DFT results

Crystal & Space group & Theory & Result \\
\hline
IrZrYO6 & P-31c, No. 163 & DFT-r2SCAN & electron DOS effective mass 12 m0; electron effective density of states (Nc) at 300 K 1.1e+21 cm⁻³; ΔE to next CB (same spin) 0.07 eV; effective mass of a hole (m*h) 6.3 m0; density of states effective mass of holes 9.4 m0; effective density of states in the valence band at 300 K 7.3e+20 cm⁻³ \\
ordered Mg0.5Zn0.5Se & Pmn2_1, No. 31 & r2SCAN+rVV10 & electron DOS effective mass 0.18 m0; electron effective density of states (Nc) at 300 K 1.9e+18 cm⁻³; spacing of the two lowest CBs 0.63 eV; effective mass of a hole (m*h) 1.2 m0; density of states effective mass of holes 1.5 m0; effective density of states in the valence band at 300 K 4.8e+19 cm⁻³ \\
Li2Tl2Se3S & C2 & r2SCAN+rVV10 & electron DOS effective mass 0.23 m0; electron effective density of states (Nc) at 300 K 2.8e+18 cm⁻³; spacing of the two lowest CBs 1.20 eV; effective mass of a hole (m*h) 0.73 m0; density of states effective mass of holes 1.1 m0; effective density of states in the valence band at 300 K 2.8e+19 cm⁻³ \\
Cs2KAuF6 & Fm-3m & DFT-r2SCAN & electron DOS effective mass 24 m0; electron effective density of states (Nc) at 300 K 2.9e+21 cm⁻³; ΔE to next CB (same spin) 0.00 eV; density of states effective mass of holes 35 m0; effective density of states in the valence band at 300 K 5.2e+21 cm⁻³; VB1–VB2 splitting in the spin channel of the VBM 0.00 eV \\
WPuRbO6 & Imma, No. 74 & DFT-r2SCAN & electron DOS effective mass 6.9 m0; electron effective density of states (Nc) at 300 K 4.5e+20 cm⁻³; ΔE to next CB (same spin) 0.00 eV; effective mass of a hole (m*h) 6.0 m0; density of states effective mass of holes 6.5 m0; effective density of states in the valence band at 300 K 4.2e+20 cm⁻³ \\
Ag6BiF12 & P-1 & DFT-r2SCAN & electron DOS effective mass 7.3 m0; electron effective density of states (Nc) at 300 K 4.9e+20 cm⁻³; ΔE to next CB (same spin) 0.00 eV; density of states effective mass of holes 19 m0; effective density of states in the valence band at 300 K 2.1e+21 cm⁻³; VB1–VB2 splitting in the spin channel of the VBM 0.00 eV \\
quartz-type BAsO4 & P3121 & DFT-r2SCAN & electron DOS effective mass 0.62 m0; electron effective density of states (Nc) at 300 K 1.2e+19 cm⁻³; spacing of the two lowest CBs 0.88 eV; effective mass of a hole (m*h) 6.1 m0; density of states effective mass of holes 14 m0; effective density of states in the valence band at 300 K 1.3e+21 cm⁻³ \\
Pu2LiCs3S6 & C2/m, No. 12 & r2SCAN+rVV10 & electron DOS effective mass 9.6 m0; electron effective density of states (Nc) at 300 K 7.5e+20 cm⁻³; ΔE to next CB (same spin) 0.03 eV; ΔE from CBM to opposite-spin CBM 1.30 eV; effective mass of a hole (m*h) 6.7 m0; density of states effective mass of holes 4.2 m0 \\